{"formula": "elementary step CH₃C(C)C(CH₂)O* + * → CH₃C(C)C(CH)O* + H* on Ru(0001)", "xc": "RPBE//rev-vdW-DF2", "remark": "not checked against measurements", "ΔE of reaction with adsorbates at infinite separation [eV]": -0.14}
{"formula": "Mo(110) with 0.9 Cl per nm² on its terrace", "case": "etch step *MoOCl3 + *Cl → MoOCl4(g) (the Mo is an adatom, and takes Cl from the terrace), 1.12 nm² cell", "xc": "r2SCAN+rVV10", "remark": "not checked against measurements", "reaction energy with the separated products as the final state [eV]": 7.84, "E(adsorbed product, lowest form found) − E(reactant state) [eV]": 1.05, "desorption energy of the gas-phase product from its most stable adsorbed configuration found [eV]": 6.79}
{"formula": "dried amorphous SiO2, with strained, exposed Si and 1.4 free OH per nm²", "case": "reaction SiH3Cl → SiH3* + Cl*, 1.45 nm² cell", "xc": "HSE06-D3(BJ)//r2SCAN+rVV10", "remark": "not checked against measurements; one patch of a glass that a learned potential made; the slab has a lower form", "reaction energy to the adsorbed products, relative to the separated reactants [eV]": -3.17}
{"formula": "elementary step CH₂CHCCH* + * → CHCHCCH* + H* on Ir(211)", "xc": "RPBE//rev-vdW-DF2", "remark": "not checked against measurements", "ΔE of reaction with adsorbates at infinite separation [eV]": -0.05}
{"formula": "surface reaction H₂O(ads) + I(ads) → HI(ads) + OH(ads) on W(110)", "xc": "rev-vdW-DF2", "remark": "not checked against measurements", "ΔE of reaction with adsorbates at infinite separation [eV]": 1.08}
{"formula": "Cl-covered Si(001)-2×1", "case": "reaction Ge2H6(g) + Cl* → GeH3* + GeH3Cl(g) (exchange with a surface group; the two bonds swap partners) at a surface Si atom, 2.36 nm² cell", "xc": "HSE06-D3(BJ)//r2SCAN+rVV10", "remark": "not checked against measurements; other bonds change too; the product isn't quite the equation's", "energy of the separated products relative to the separated reactants [eV]": 1.33, "product-complex energy relative to the separated reactants (products adsorbed, not yet desorbed) [eV]": 1.42}
{"formula": "reaction CpH* → (Cp)* + H* on Si-terminated hexagonal MoSi2(10-11)", "xc": "rev-vdW-DF2", "remark": "not checked against measurements", "ΔE of reaction with adsorbates at infinite separation [eV]": 0.24}
{"formula": "clean Cu(111)", "case": "reaction HfCl4 → HfCl3* + Cl* at a full inhibitor layer of pyridine (bound by pyridine → C5H4N* + ½ H2; 4.7 per nm²), less one molecule per cell,, 1.48 nm² cell", "xc": "rev-vdW-DF2//r2SCAN+rVV10", "remark": "not checked against measurements; the inhibitors move aside, over an unknown barrier", "reaction energy to the adsorbed products, relative to the separated reactants [eV]": -0.34}
{"formula": "Ni(C₂H₅)Cl* → Ni(C₂H₄)Cl* + H* on Al/Ni-terminated NiAl(110)", "xc": "rev-vdW-DF2", "remark": "this method puts whole depositions too far uphill", "ΔE of reaction with adsorbates at infinite separation [eV]": -0.17}
{"formula": "a-Al₂O₃ slab with 7.2 surface OH per nm²", "case": "reaction AcOH → OAc* + H* (by O-H scission; AcOH = acetic acid), 1.11 nm² cell", "xc": "HSE06-D3(BJ)//r2SCAN+rVV10", "remark": "not checked against measurements; one patch of a glass that a learned potential made; the slab has a lower form", "annealed-surface reaction energy, separated reactants to adsorbed products [eV]": -1.40}